DFT results

Crystal & Space group & Theory & Remark & Result \\
\hline
MoRh2Ba3O9 & P6_3/mmc & r2SCAN meta-GGA & - & square root of the per-axis mean-square displacement (MSD) of Ba at 0 K 0.037 Å; square root of the per-axis mean-square displacement (MSD) of Rh at 0 K 0.030 Å; square root of the per-axis mean-square displacement (MSD) of Mo at 0 K 0.030 Å; square root of the per-axis mean-square displacement (MSD) of O at 0 K 0.057 Å \\
Gd3(BO3)S3 & P-1 & r2SCAN meta-GGA & without LO-TO splitting & highest Γ-point phonon frequency 1300 cm⁻¹ \\